Computed values

r2SCAN+rVV10 predicts that C<sub>30</sub>H<sub>32</sub>N<sub>6</sub>NiO<sub>4</sub>P<sub>2</sub>S<sub>4</sub> [P-1] has a 2p orbital population per C atom (occupied states) of 2.7, an occupied C 2p band centre relative to the VBM of -5.90 eV, a 3p orbital population per P atom (occupied states) of 1.7, an occupied P 3p band centre relative to the VBM of -5.88 eV, a 2p orbital population per O atom (occupied states) of 4.4 and an occupied O 2p band centre relative to the VBM of -5.43 eV. r²SCAN predicts that BiZr<sub>5</sub>P<sub>2</sub> [I4/mcm] has a 4d orbital population per Zr atom (occupied states) of 3.2, a Zr 4d-band center vs. E<sub>F</sub> (occupied states) of -1.94 eV, a 6s orbital population per Bi atom (occupied states) of 1.5, a Bi 6s-band center vs. E<sub>F</sub> (occupied states) of -11.80 eV, a 6p orbital population per Bi atom (occupied states) of 3.6 and a Bi 6p-band center vs. E<sub>F</sub> (occupied states) of -3.50 eV. r²SCAN predicts that MgPt3B [R-3m] has a 5d orbital population per Pt atom (occupied states) of 9.0, a Pt 5d-band center vs. E<sub>F</sub> (occupied states) of -3.97 eV, a 2p orbital population per B atom (occupied states) of 2.5 and a B 2p-band center vs. E<sub>F</sub> (occupied states) of -5.72 eV. r²SCAN predicts that ScNiRuSi2 [I-4m2] has a 3d orbital population per Sc atom (occupied states) of 1.8, a Sc 3d-band center vs. E<sub>F</sub> (occupied states) of -2.26 eV, a 3d orbital population per Ni atom (occupied states) of 8.8, a Ni 3d-band center vs. E<sub>F</sub> (occupied states) of -2.58 eV, a 4d orbital population per Ru atom (occupied states) of 7.6 and a Ru 4d-band center vs. E<sub>F</sub> (occupied states) of -3.02 eV. r²SCAN predicts that TiV3Al2 [P4/nmm] has a 3d orbital population per Ti atom (occupied states) of 2.9, a Ti 3d-band center vs. E<sub>F</sub> (occupied states) of -1.66 eV, a 3d orbital population per V atom (occupied states) of 3.9, a V 3d-band center vs. E<sub>F</sub> (occupied states) of -1.33 eV, a 3p orbital population per Al atom (occupied states) of 2.5 and an Al 3p-band center vs. E<sub>F</sub> (occupied states) of -2.74 eV. r²SCAN predicts that Ni3As [Cmcm] has a 3d orbital population per Ni atom (occupied states) of 8.9, a Ni 3d-band center vs. E<sub>F</sub> (occupied states) of -2.03 eV, a 4s orbital population per As atom (occupied states) of 1.7, an As 4s-band center vs. E<sub>F</sub> (occupied states) of -12.54 eV, a 4p orbital population per As atom (occupied states) of 3.8 and an As 4p-band center vs. E<sub>F</sub> (occupied states) of -5.29 eV. r2SCAN+rVV10 predicts that C<sub>2</sub>H<sub>13</sub>B<sub>11</sub>KNO [C2/m] has a 2p orbital population per O atom (occupied states) of 4.7, an occupied O 2p band centre relative to the VBM of -2.62 eV, a 2p orbital population per N atom (occupied states) of 3.9, an occupied N 2p band centre relative to the VBM of -5.29 eV, a 1s orbital population per H atom (occupied states) of 0.9 and an occupied H 1s band centre relative to the VBM of -3.22 eV. r2SCAN+U gives WCaLiF<sub>8</sub> [I-4] a 5d orbital population per W atom (occupied states) of 2.9, an occupied W 5d band centre relative to the VBM of -5.19 eV, a 2p orbital population per F atom (occupied states) of 5.6 and an occupied F 2p band centre relative to the VBM of -4.17 eV. r2SCAN+rVV10 predicts that V<sub>2</sub>Te<sub>3</sub>Se [C2/m] has a 4p orbital population per Se atom (occupied states) of 4.5 and a Se 4p-band center vs. E<sub>F</sub> (occupied states) of -3.34 eV. r²SCAN gives TaTi<sub>5</sub>N<sub>6</sub> [C2/m] a 3d orbital population per Ti atom (occupied states) of 2.5, a Ti 3d-band center vs. E<sub>F</sub> (occupied states) of -4.02 eV, a 5d orbital population per Ta atom (occupied states) of 3.1, a Ta 5d-band center vs. E<sub>F</sub> (occupied states) of -5.07 eV, a 2p orbital population per N atom (occupied states) of 4.2 and a N 2p-band center vs. E<sub>F</sub> (occupied states) of -5.84 eV. r2SCAN+rVV10 gives Zr<sub>2</sub>PdSe<sub>6</sub> [C2/m] a 4d orbital population per Pd atom (occupied states) of 8.9, a Pd 4d-band center vs. E<sub>F</sub> (occupied states) of -2.85 eV, a 4d orbital population per Zr atom (occupied states) of 2.8, a 4p orbital population per Se atom (occupied states) of 4.3 and a Se 4p-band center vs. E<sub>F</sub> (occupied states) of -2.54 eV. r2SCAN+rVV10 predicts that CuYCaTe<sub>2</sub>Se [Cmcm] has a 4d orbital population per Y atom (occupied states) of 2.0, a 3d orbital population per Cu atom (occupied states) of 9.8, an occupied Cu 3d band centre relative to the VBM of -2.31 eV, a 5s orbital population per Te atom (occupied states) of 1.8, an occupied Te 5s band centre relative to the VBM of -11.10 eV and a 5p orbital population per Te atom (occupied states) of 4.9. r²SCAN predicts that AcCsGeO<sub>4</sub> [P2<sub>1</sub>/m] has a 5p orbital population per Cs atom (occupied states) of 5.9, an occupied Cs 5p band centre relative to the VBM of -6.63 eV, a 6d orbital population per Ac atom (occupied states) of 1.1, an occupied Ac 6d band centre relative to the VBM of -1.97 eV, a 5f orbital population per Ac atom (occupied states) of 0.4 and an occupied Ac 5f band centre relative to the VBM of -1.73 eV. r²SCAN gives ZnRh<sub>5</sub>Mg<sub>4</sub> [P4/mmm] a 4d orbital population per Rh atom (occupied states) of 8.8, a Rh 4d-band center vs. E<sub>F</sub> (occupied states) of -1.76 eV, a 3d orbital population per Zn atom (occupied states) of 10 and a Zn 3d-band center vs. E<sub>F</sub> (occupied states) of -6.62 eV. r2SCAN+rVV10 gives C<sub>4</sub>H<sub>6</sub>N<sub>2</sub>O<sub>6</sub> [P-1] a 2p orbital population per N atom (occupied states) of 3.9 and an occupied N 2p band centre relative to the VBM of -6.25 eV. r²SCAN gives SmLiS<sub>2</sub> [R-3m] a 5d orbital population per Sm atom (occupied states) of 1.8, a 3p orbital population per S atom (occupied states) of 4.9 and an occupied S 3p band centre relative to the VBM of -1.69 eV. r2SCAN+rVV10 predicts that C<sub>18</sub>H<sub>20</sub>N<sub>8</sub>O<sub>2</sub>Pd [P-1] has a 2p orbital population per N atom (occupied states) of 3.6, an occupied N 2p band centre relative to the VBM of -3.84 eV, a 1s orbital population per H atom (occupied states) of 0.6 and an occupied H 1s band centre relative to the VBM of -5.88 eV. r2SCAN+U gives GaCu<sub>2</sub>HoSr<sub>2</sub>O<sub>7</sub> [Ima2] a 5d orbital population per Ho atom (occupied states) of 1.2, an occupied Ho 5d band centre relative to the VBM of -3.49 eV, a 3d orbital population per Cu atom (occupied states) of 9.2, an occupied Cu 3d band centre relative to the VBM of -3.77 eV, a 4s orbital population per Ga atom (occupied states) of 0.5 and an occupied Ga 4s band centre relative to the VBM of -5.63 eV. r2SCAN+U gives MnGe<sub>2</sub>F<sub>6</sub> [C2/c] a 3d orbital population per Mn atom (occupied states) of 5.1, an occupied Mn 3d band centre relative to the VBM of -1.99 eV, a 4s orbital population per Ge atom (occupied states) of 1.7, an occupied Ge 4s band centre relative to the VBM of -4.13 eV, a 4p orbital population per Ge atom (occupied states) of 1.0 and an occupied Ge 4p band centre relative to the VBM of -3.78 eV. r2SCAN+rVV10 predicts that C6H5OF [P21] has a 2p orbital population per C atom (occupied states) of 2.7, an occupied C 2p band centre relative to the VBM of -4.70 eV, a 1s orbital population per H atom (occupied states) of 0.6, an occupied H 1s band centre relative to the VBM of -6.01 eV, a 2p orbital population per O atom (occupied states) of 4.7 and an occupied O 2p band centre relative to the VBM of -5.13 eV. r²SCAN predicts that NbPd9Sb2 [P4/mmm] has a 5p orbital population per Sb atom (occupied states) of 3.2 and a Sb 5p-band center vs. E<sub>F</sub> (occupied states) of -4.63 eV. r²SCAN gives Ru<sub>4</sub>TaY<sub>3</sub> [P4/mmm] a 4d orbital population per Y atom (occupied states) of 2.1, an Y 4d-band center vs. E<sub>F</sub> (occupied states) of -1.99 eV, a 5d orbital population per Ta atom (occupied states) of 3.6, a Ta 5d-band center vs. E<sub>F</sub> (occupied states) of -3.07 eV, a 4d orbital population per Ru atom (occupied states) of 7.4 and a Ru 4d-band center vs. E<sub>F</sub> (occupied states) of -1.95 eV. r²SCAN predicts that AgIrCa<sub>2</sub> [P4/mmm] has a 5d orbital population per Ir atom (occupied states) of 8.7, an Ir 5d-band center vs. E<sub>F</sub> (occupied states) of -1.82 eV, a 4d orbital population per Ag atom (occupied states) of 9.9 and an Ag 4d-band center vs. E<sub>F</sub> (occupied states) of -5.02 eV. r²SCAN gives Ca<sub>4</sub>SrP<sub>8</sub> [C2/m] a 3p orbital population per P atom (occupied states) of 4.1 and an occupied P 3p band centre relative to the VBM of -2.29 eV. r²SCAN predicts that SnPt<sub>2</sub>Tb [P6<sub>3</sub>/mmc] has a 5d orbital population per Tb atom (occupied states) of 2.1, a Tb 5d-band center vs. E<sub>F</sub> (occupied states) of -2.91 eV, a 5d orbital population per Pt atom (occupied states) of 9.0, a Pt 5d-band center vs. E<sub>F</sub> (occupied states) of -3.39 eV, a 5s orbital population per Sn atom (occupied states) of 1.4 and a Sn 5s-band center vs. E<sub>F</sub> (occupied states) of -8.19 eV. r²SCAN gives Zn<sub>5</sub>V<sub>4</sub> [I4/mmm] a 3d orbital population per V atom (occupied states) of 4.1, a V 3d-band center vs. E<sub>F</sub> (occupied states) of -1.45 eV, a 3d orbital population per Zn atom (occupied states) of 10 and a Zn 3d-band center vs. E<sub>F</sub> (occupied states) of -7.40 eV. r²SCAN gives BiBaRbO<sub>4</sub> [I4mm] a 6p orbital population per Bi atom (occupied states) of 1.1, an occupied Bi 6p band centre relative to the VBM of -3.48 eV, a 2p orbital population per O atom (occupied states) of 5.1 and an occupied O 2p band centre relative to the VBM of -1.28 eV. r²SCAN predicts that Pd<sub>3</sub>NiTi<sub>2</sub>ZrAs<sub>4</sub> [Pm] has a 4d orbital population per Pd atom (occupied states) of 9.2, a Pd 4d-band center vs. E<sub>F</sub> (occupied states) of -3.84 eV, a 4s orbital population per As atom (occupied states) of 1.6, an As 4s-band center vs. E<sub>F</sub> (occupied states) of -12.13 eV, a 4p orbital population per As atom (occupied states) of 3.8 and an As 4p-band center vs. E<sub>F</sub> (occupied states) of -4.22 eV. r2SCAN+rVV10 predicts that Sn<sub>4</sub>Na<sub>3</sub>Cl<sub>12</sub> [Im-3] has a 5s orbital population per Sn atom (occupied states) of 1.8, a Sn 5s-band center vs. E<sub>F</sub> (occupied states) of -5.18 eV, a 5p orbital population per Sn atom (occupied states) of 1.4, a 3p orbital population per Cl atom (occupied states) of 5.5 and a Cl 3p-band center vs. E<sub>F</sub> (occupied states) of -3.18 eV. r2SCAN+rVV10 predicts that Cs<sub>8</sub>Br<sub>3</sub>Cl<sub>4</sub>F [C2/m] has a 2p orbital population per F atom (occupied states) of 5.8 and an occupied F 2p band centre relative to the VBM of -0.59 eV. r²SCAN gives Sn<sub>4</sub>In<sub>2</sub>NiSr<sub>2</sub> [I4/mmm] a 5s orbital population per Sn atom (occupied states) of 1.6, a Sn 5s-band center vs. E<sub>F</sub> (occupied states) of -7.16 eV, a 5p orbital population per Sn atom (occupied states) of 2.8 and a Sn 5p-band center vs. E<sub>F</sub> (occupied states) of -2.75 eV. r2SCAN+U gives Ca2NbVO6 [P-1] a 4d orbital population per Nb atom (occupied states) of 2.6, an occupied Nb 4d band centre relative to the VBM of -5.58 eV, a 3d orbital population per V atom (occupied states) of 3.1, an occupied V 3d band centre relative to the VBM of -2.47 eV, a 2p orbital population per O atom (occupied states) of 5.1 and an occupied O 2p band centre relative to the VBM of -4.07 eV.